First-principles data

Formula, Symmetry, System, Theory, Remark, Result
SnFeNb6, Pm-3, "Al_Sn center, 1 out of 4", DFT-PBEsol, -, DOS within ~0.4 eV of E_F 0.994 states/eV per atom
GaIn3Mg4Ba2, C222, "Ag_In center (5-fold site), 1 out of 9", DFT-PBEsol, -, DOS within ~0.4 eV of E_F 0.602 states/eV per atom
Co3IrSi2, Pmc21, -, DFT-PBEsol, -, DOS within ~0.4 eV of E_F 0.872 states/eV per atom; spin polarization near E_F -7.22 %; largest local magnetic moment (spin contribution) 0.591 Bohr magnetons
V2ZrB2, I4/mmm, "Ta_V center, 1 out of 10", r²SCAN+SOC, -, DOS within ~0.4 eV of E_F 0.486 states/eV per atom
BaMg6Ag4, P-6m2, "neutral Mg vacancy (11-fold site), 33-atom cell", DFT-r2SCAN, -, DOS within ~0.4 eV of E_F 0.500 states/eV per atom
FeB-type ZrGe, -, "Al_Ge center, 1 out of 16", TM, -, DOS within ~0.4 eV of E_F 0.343 states/eV per atom
Ta3Ti5C4, R3m, "Hf_Ti center (site 1 of 3), 1 out of 20", DFT-PBEsol, -, DOS within ~0.4 eV of E_F 0.641 states/eV per atom
Mo3Cr6V3Ge4, P1, -, MS0, -, DOS within ~0.4 eV of E_F 0.603 states/eV per atom
Ni2UP2, I4/mmm, -, DFT-r2SCAN, -, DOS within ~0.4 eV of E_F 0.943 states/eV per atom; spin polarization near E_F 47.13 %; largest local magnetic moment (spin contribution) 2.118 Bohr magnetons
RhIr7, Fm-3m, -, TM, -, DOS within ~0.4 eV of E_F 1.002 states/eV per atom
CuSr2O2Cl2, I4/mmm, "neutral Vac_Cl center, calculated in a cell of 35 atoms", HISS, -, DOS within ~0.4 eV of E_F 0.074 states/eV per atom
WMoIrRh, Pmmm, -, WC, -, DOS within ~0.4 eV of E_F 0.577 states/eV per atom
TaCo2Ga, Fm-3m, -, DFT-r2SCAN, -, DOS within ~0.4 eV of E_F 0.217 states/eV per atom; spin polarization near E_F 88.24 %; largest local magnetic moment (spin contribution) 1.151 Bohr magnetons
Y8Sb3PTe4, R-3m, -, DFT-r2SCAN, -, DOS within ~0.4 eV of E_F 0.388 states/eV per atom
Hf3Ti2Ge3, P63/mcm, "Bi substituting for Ge, 1 in 12", DFT-r2SCAN, -, DOS within ~0.4 eV of E_F 0.543 states/eV per atom
PbHgTe2, P4/mmm, -, MS2, doubtful, DOS within ~0.4 eV of E_F 0.439 states/eV per atom